Sr₃In in P4/mmm, No. 123 by PET-OMAD-S (machine-learned potential) -> single-crystal elastic constant C44 13.73 GPa, Poisson's ratio from the Hill-averaged bulk and shear moduli 0.247, polycrystalline P-wave velocity 2.795 km s⁻¹, transverse elastic wave velocity in the polycrystal 1.620 km s⁻¹, Debye temperature from elastic constants 153.8 K
Ta3V2 in I4/mmm by PET-OMat-S (machine-learned potential) -> single-crystal elastic constant C44 20.51 GPa, Poisson's ratio from the Hill-averaged bulk and shear moduli 0.427, polycrystalline P-wave velocity 4.012 km s⁻¹, transverse elastic wave velocity in the polycrystal 1.431 km s⁻¹, Debye temperature from elastic constants 190.5 K
TaRhRuCu in F4̄3m, No. 216 by PBEsol -> single-crystal elastic constant C44 125.0 GPa, Poisson's ratio from the Hill-averaged bulk and shear moduli 0.378
Al₆MoWCo₄ in I4/mmm, No. 139 by PET-OMat-S (machine-learned potential) -> single-crystal elastic constant C44 129.6 GPa, Poisson's ratio from the Hill-averaged bulk and shear moduli 0.296, polycrystalline P-wave velocity 6.373 km s⁻¹, transverse elastic wave velocity in the polycrystal 3.427 km s⁻¹, Debye temperature from elastic constants 486.4 K
PbAg2Se2 in P-3m1 by PBEsol -> single-crystal elastic constant C44 21.15 GPa, Poisson's ratio from the Hill-averaged bulk and shear moduli 0.366, polycrystalline P-wave velocity 3.252 km s⁻¹, transverse elastic wave velocity in the polycrystal 1.494 km s⁻¹, Debye temperature from elastic constants 174.7 K
CdNbPd₂ in P4/mmm, No. 123 by SevenNet-0 (machine-learned potential) -> single-crystal elastic constant C44 49.01 GPa, Poisson's ratio from the Hill-averaged bulk and shear moduli 0.416, polycrystalline P-wave velocity 4.127 km s⁻¹, transverse elastic wave velocity in the polycrystal 1.567 km s⁻¹, Debye temperature from elastic constants 205.1 K
ZrTi4HfN6 in P3m1 by PET-OMAD-S (machine-learned potential) -> single-crystal elastic constant C44 188.0 GPa, Poisson's ratio from the Hill-averaged bulk and shear moduli 0.255, polycrystalline P-wave velocity 7.763 km s⁻¹, transverse elastic wave velocity in the polycrystal 4.451 km s⁻¹, Debye temperature from elastic constants 681.8 K
Hg4STe3 in P3m1 by PET-OMat-S (machine-learned potential) -> single-crystal elastic constant C44 11.86 GPa, Poisson's ratio from the Hill-averaged bulk and shear moduli 0.336, polycrystalline P-wave velocity 2.688 km s⁻¹, transverse elastic wave velocity in the polycrystal 1.337 km s⁻¹, Debye temperature from elastic constants 137.4 K
LaRhSn₃ in I4mm, No. 107 by PET-OMAD-S (machine-learned potential) -> single-crystal elastic constant C44 2.82 GPa, Poisson's ratio from the Hill-averaged bulk and shear moduli 0.431, polycrystalline P-wave velocity 3.440 km s⁻¹, transverse elastic wave velocity in the polycrystal 1.201 km s⁻¹, Debye temperature from elastic constants 140.3 K
CsKLi₂Te₂ in P3̄m1, No. 164 by PET-OMAD-S+D3(BJ) (machine-learned potential) -> single-crystal elastic constant C44 17.60 GPa, Poisson's ratio from the Hill-averaged bulk and shear moduli 0.210, polycrystalline P-wave velocity 3.213 km s⁻¹, transverse elastic wave velocity in the polycrystal 1.946 km s⁻¹, Debye temperature from elastic constants 206.7 K
Be₂GeTiP₄ in I4̄, No. 82 by MACE-MPA-0 (machine-learned potential) -> single-crystal elastic constant C44 28.24 GPa, Poisson's ratio from the Hill-averaged bulk and shear moduli 0.386, polycrystalline P-wave velocity 5.692 km s⁻¹, transverse elastic wave velocity in the polycrystal 2.455 km s⁻¹, Debye temperature from elastic constants 311.9 K
ZrTiPd in P4/nmm, No. 129 by MACE-MPA-0 (machine-learned potential) -> single-crystal elastic constant C44 47.75 GPa, Poisson's ratio from the Hill-averaged bulk and shear moduli 0.369, polycrystalline P-wave velocity 4.766 km s⁻¹, transverse elastic wave velocity in the polycrystal 2.170 km s⁻¹, Debye temperature from elastic constants 277.0 K
In₂Ga₂AlSb₅ in R3m, No. 160 by PBEsol -> single-crystal elastic constant C44 22.32 GPa, Poisson's ratio from the Hill-averaged bulk and shear moduli 0.281, empirical-model Hv 3.682 GPa, polycrystalline P-wave velocity 3.860 km s⁻¹, transverse elastic wave velocity in the polycrystal 2.131 km s⁻¹, Debye temperature from elastic constants 224.9 K
KIBr₂ in R3̄m, No. 166 by HSE06 -> single-crystal elastic constant C44 5.02 GPa
CeCuOSe in P4/nmm, No. 129 by MACE-MPA-0 (machine-learned potential) -> single-crystal elastic constant C44 21.52 GPa, Poisson's ratio from the Hill-averaged bulk and shear moduli 0.315, polycrystalline P-wave velocity 3.991 km s⁻¹, transverse elastic wave velocity in the polycrystal 2.073 km s⁻¹, Debye temperature from elastic constants 265.9 K
HfPdSi in P-6m2 by PET-OMAD-S (machine-learned potential) -> single-crystal elastic constant C44 81.82 GPa, ω_max(Γ) of the simulation cell 355.9 cm-1, Poisson's ratio from the Hill-averaged bulk and shear moduli 0.305, polycrystalline P-wave velocity 4.856 km s⁻¹, transverse elastic wave velocity in the polycrystal 2.573 km s⁻¹, Debye temperature from elastic constants 339.2 K